With r2SCAN-D4//ωB97X-D3(BJ), we obtain for the gas-phase dissociative electron attachment e⁻ + GaMe2(NCO) → GaMe2⁻ + NCO (remark: not checked against measurements) a thermochemical threshold at 0 K of 3.66 eV.